DFT results

[LAK on r²SCAN geometries] amorphous phase of InGaZnO4 (270 K/ps quench), O atom (bonded to 2 Ga and 1 Zn; 3.09 Å from the defect) at interstitial H (charge -1; as H on metal; nearest metals Ga at 1.5 Å, Zn at 2.5 Å, In at 2.6 Å, Zn at 2.9 Å and In at 3.3 Å) (remark: such values missed their lab check; a learned potential made the glass; usually not the lowest form at this charge): ¹⁷O quadrupole coupling constant (C_Q) = 5.24 MHz